Computed values

N on O's site in a stack of monoclinic HfO2(010) between Pt(111) electrodes, 1.3 Å from the electrode's outer plane at interface 1, at a site bonded to 2 Hf + 1 Pt, 9.4×10¹³ per cm²; PBEsol (remark: one site in one model; the defect moves or rebonds away from this site; not checked against measurements); E^f at EF of the metal electrode, vs. N2 and O2 molecules 2.69 eV
La on Hf's site in a stack of amorphous HfO2 between TiN(001) electrodes, 8.5 Å from the electrode's outer plane at interface 2, in the amorphous HfO2, at a site bonded to 6 O, 8.6×10¹³ per cm²; LAK (remark: one site in one model; not checked against measurements); formation energy at the electrode Fermi level, referenced to dhcp La and hcp Hf -0.52 eV
interstitial H in a stack of monoclinic HfO2(010) between Mo(110) electrodes with 5.6 more O per nm², in monoclinic HfO2, 10.4 Å from the outermost electrode plane at interface 2, 9.4×10¹³ cm⁻²; LAK (remark: one site in one model; only one void was searched; not checked against measurements); formation energy with EF at the electrode Fermi level, relative to H2 molecules 1.50 eV
Y on Si's site in a stack of amorphous SiO2 between Ru(0001) electrodes with 1.1 more O per nm², 2.6 Å from the electrode surface plane at interface 1, coordinated by 4 O, 10.5×10¹³ cm⁻²; LAK (remark: one site in one model; far spins add noise; not checked against measurements); formation energy at the electrode's Fermi level (against hcp Y and Si) -1.45 eV
an N vacancy in a stack of amorphous ZrO2 between TiN(001) electrodes, 4.2 Å inside the electrode from interface 1, at a site bonded to 6 Ti, 8.6×10¹³ per cm²; HSE06 (remark: one site in one model; far spins add noise; not checked against measurements); formation energy with EF at the electrode Fermi level, relative to N2 molecules 2.36 eV
C-for-O substitution in the Ti3AlC(001)/a-HfO2/Ti3AlC(001) stack, outermost electrode layer at interface 1, site coordinated by 1 Al + 2 Hf, 7.2×10¹³ cm⁻²; LAK (remark: one site in one model; the defect moves or rebonds away from this site; includes a wider rearrangement of the stack; far spins add noise; not checked against measurements); defect formation energy (DFE) at the electrode's EF, w.r.t. C(graphite) and molecular O2 5.02 eV
V_O in a TaN(001)-electrode stack of amorphous HfO2, in the a-HfO2 dielectric, 3.8 Å from the terminating plane of the electrode at interface 1, first shell of 3 Hf, density per area 8.0×10¹³ cm⁻²; HSE06 (remark: one site in one model; not checked against measurements); formation energy with EF at the electrode Fermi level, relative to O2 molecules 5.81 eV; ΔE_scav for O from this site to an interstitial position in the bulk-like part of the electrode (< 0 favourable) 5.28 eV; O scavenging energy with this site's O substituting at an already empty N site in the electrode (negative = energy gain) 4.28 eV; energy to move O from this site to the nearer interface (negative if favorable) 0.77 eV
N on O's site in a stack of amorphous Al2O3 between TiN(001) electrodes with 5.2 more O per nm², 9.0 Å from the electrode's outer plane at interface 1, in the amorphous Al2O3, at a site bonded to 3 Al, 8.6×10¹³ per cm²; r2SCAN (remark: one site in one model; not checked against measurements); E^f at EF of the metal electrode, vs. N2 and O2 molecules 5.01 eV